{"compound": "monoclinic lead thiosilicate (Pb₂SiS₄)", "space_group": "P2₁/m, No. 11", "method": "r2SCAN", "remark": "without LO-TO splitting", "highest zone-center phonon [cm⁻¹]": 539}
{"compound": "trigonal ZrNb₃C₂N₂", "space_group": "P3m1, No. 156", "method": "SevenNet-0 (machine-learned potential)", "remark": "without LO-TO splitting", "highest zone-center phonon [cm⁻¹]": 600}